When O on N's site next to a vacancy of B in BN (F-43m) (charge +1, spin 3/2, about C3v symmetry, nucleus: B with 4 N at 1.53 to 1.57 Å, 1.53 Å from the atom with the most spin, mean of 6 alike) is calculated with HSE06 (remark: a state with opposed spins is lower; not HSE06's ground state; in a test radical the isotropic part was over 25% off the all-electron value), the a_iso(¹¹B) is -7.36 MHz and the ¹¹B anisotropic hyperfine constant b (A∥ = a + 2b) is 1.11 MHz.
We ran rev-vdW-DF2 on CH₃CH₂OH* dissociation to CH₃CHOH* + H* on F/Ru(0001) with 11.8 F atoms/nm² (1.02 nm² cell) (remark: this method missed its lab check on clean surfaces' barriers; any barrier to entering the layer is left out) and found that its transition-state energy relative to the gas-phase reactant is 0.23 eV.
When the C-Cu pair (C_O–Cuᵢ) in alpha-Al₂O₃ (R-3c, no. 167) (charge +1, spin 1, about C1 symmetry, nucleus: Cu with 1 C at 1.89 Å, 5 O at 1.98 to 2.11 Å and 2 Al at 2.21 to 2.27 Å, part of the defect, 1.89 Å from the atom with the most spin) is calculated with DD-PBE0 on HSE06 geometries, the spin density integrated over the atom's Voronoi cell is 0.568 electrons.
We ran HSE06 on the vacancy-H pair (V_Si–Hᵢ) in alpha-quartz O₂Si (net spin 0 μB at charge -1 and 1 μB at charge -2) (remark: a lower electronic state was found; one charge is never the lowest (negative U); from an extrapolated curve; such values missed their lab check) and found that its relaxation energy in charge state -2, from the equilibrium geometry of charge state -1 is 4.83 eV.
We ran r2SCAN ΔSCF on r2SCAN+rVV10 geometries on a surface Mo atom (bonded to 10 Mo, and to C and Si of the adsorbate; 0.2 Å above the adsorbate-free surface's top heavy atom; one of 2 alike) beside reacted SiMe3F (split into C2H6FSi (on Mo) and CH3 (on Mo)) on bare (110)-oriented molybdenum surface (coverage 0.89 per nm²) (remark: its lab check passed, but had no case like this; other products may be lower) and found that its Mo 3d5/2 core-level binding energy relative to EF (calibrated against one experimental peak) is 227.81 eV, its Mo 3d5/2 binding energy shift relative to the substrate peak is -0.08 eV, its Mo 3d5/2 CLS in the initial-state approximation, relative to the substrate peak is -0.04 eV and its core-hole screening contribution to the Mo 3d5/2 BE shift relative to the substrate signal is -0.04 eV.
We ran r2SCAN on HSE06 geometries on the Ga-H pair (Ga_Ti–Hᵢ) in rutile (O₂Ti) (charge -1, spin 1/2, about C1 symmetry, nucleus: Ti with 6 O at 1.86 to 2.05 Å, 2.88 Å from the atom with the most spin) (remark: hardly checked against measurements for such a metal; the orbital term is left out, and may be large; in a test radical the isotropic part was over 25% off the all-electron value) and found that its ⁴⁷Ti anisotropic hyperfine coupling b (A∥ = a + 2b) is -1.44 MHz.
We ran r2SCAN on HSE06 geometries on the Mg-Cu pair (Mg_Hf–Cuᵢ) in monoclinic HfO₂ (P2₁/c, no. 14) (charge +2, spin 1/2, about C1 symmetry, nucleus: O with 1 Cu at 1.81 Å, 2 Hf at 2.17 to 2.27 Å and 1 Mg at 2.23 Å, 2.71 Å from the atom with the most spin) and found that its quadrupolar coupling constant χ of oxygen-17 is -7.09 MHz and its spin density integrated over the atom's Voronoi cell is 0.064 electrons.
When an O vacancy occupied by a single H atom in amorphous In-Ga-Zn-O (In:Ga:Zn = 1:1:4) is calculated with HSE06 (relaxed in HSE06) (remark: a learned potential made the glass; not checked against measurements; the RPA puts such levels lower in energy; some of its traps are shallow in r2SCAN, and may ionise in a larger cell; at some sites another trap is over 1 eV lower), the σ[ε(+1/-1)] over sites, any downhill hops included for each charge state is 0.20 eV.
When an O atom (bonded to 1 In and 2 Ga; 3.64 Å from the defect) at interstitial H (charge +1; as a hydroxyl; nearest metals In at 2.6 Å, Zn at 2.7 Å, In at 2.7 Å, Ga at 2.7 Å and In at 3.0 Å) in amorphous In-Ga-Zn oxide (In:Ga:Zn = 2:1:2) is calculated with LAK on r2SCAN geometries (remark: such values missed their lab check; a learned potential made the glass), the ¹⁷O quadrupolar coupling constant C_Q is 4.79 MHz.
When the reaction PtCl2(CO)2* → PtCl(CO)2* + Cl* on Si-terminated PtSi(011) (axes b < a < c) precovered with 17.7 Pt per nm² (1.58 nm² cell) is calculated with optB88-vdW//rev-vdW-DF2 (remark: the same calculation in rev-vdW-DF2 missed its lab check on clean surfaces' barriers; the surface itself rearranges; an adsorbed state may be short-lived), the reaction barrier measured from the adsorbed reactant is 0.23 eV.
When the Sn-vacancy pair (Sn_In–V_Zn) in GaInO₄Zn (P2/m, no. 10) (with its cations ordered, on the In site with 6 O neighbours at a mean 2.19 Å, net spin 1 μB at charge 0 and 0 μB at charge -1) is calculated with DD-r2SCAN (remark: one charge is never the lowest (negative U)), the configuration coordinate displacement ΔQ for the 0/-1 transition is 4.20 amu^½ Å and the maximum atomic displacement between charge states 0 and -1 is 0.29 angstrom.
We ran PBEsol on W at the Rh/TaN coincidence phase boundary, (111) plane of Rh against the Ta-terminated (0001) plane of WC-type TaN (one solute atom per 1.00 nm², matched at 16:13 surface cells, rotated by 13.9°, TaN strained by 1.5% and 1.5%) (remark: not checked against measurements; an idealized interface, with no sites tried inside the TaN) and found that its min E_seg vs. substitutional solute in bulk Rh (E_seg < 0: segregation favored) is 0.17 eV.
When a Zn atom (bonded to 4 O at 1.93 to 2.02 Å) in amorphous indium gallium zinc oxide with an atomic ratio of In:Ga:Zn = 1:2:1 (defect-free, quenched sample 6) is calculated with r²SCAN (remark: such values missed their lab check; a learned potential made the glass), the ⁶⁷Zn NMR quadrupolar coupling parameter C_Q is -13.4 MHz and the asymmetry parameter η of the electric field gradient tensor is 0.61.
When an O atom (bonded to 4 In; 3.86 Å from the defect) at interstitial H (charge +1; as a hydroxyl; nearest metals In at 2.4 Å, In at 2.4 Å, In at 2.5 Å, In at 2.7 Å and In at 3.5 Å) in amorphous form of In₂O₃ is calculated with r²SCAN (remark: such values missed their lab check; a learned potential made the glass; the structure isn't a minimum in HSE06), the ¹⁷O quadrupolar coupling constant C_Q is 3.55 MHz and the asymmetry parameter η of the electric field gradient tensor is 0.20.
When interstitial O near the interface of amorphous Al2O3 on bixbyite In2O3(001) (2.7 Å into the amorphous Al2O3 from interface 2, bonded to 1 Al + 1 In + 1 O at charge +2, bonded to 3 Al at charge -2, Fermi level at the VBM of bixbyite In2O3, against O2 molecules) is calculated with HISS (remark: one site in one model; not converged with the cell's size; its depth differs with its charge; not checked against measurements), the formation energy for a defect charge of +2 is -2.76 eV.
We ran TASK on r2SCAN geometries on Be-doped SiGe (F-43m, 3.7×10²⁰ cm⁻³, 1.56% of Ge sites substituted) (ordered alloy, periodic array of neutral dopants, at the undoped r2SCAN lattice, no spin-orbit coupling) (remark: not checked against measurements) and found that its energy separation of the L valley from the lowest conduction band minimum in the undoped crystal is 0.541 eV and its shift of the L-point conduction band valley relative to EC after doping is -0.004 eV.